{"compound": "pristine (101) facet of anatase TiO2", "system": "etch step *OH + *OH → *O + H2O(g) (H2O forming from OH and a neighbouring OH; once the site has reacted with 2 HBr), simulation box with 1.16 nm² in-plane area", "method": "r²SCAN+rVV10", "remark": "not checked against measurements; a higher saddle may lie on the way; includes a rearrangement after desorption; the initial surface may have a lower form", "overall barrier (largest rise from any state to a later one, desorption included) [eV]": 1.32}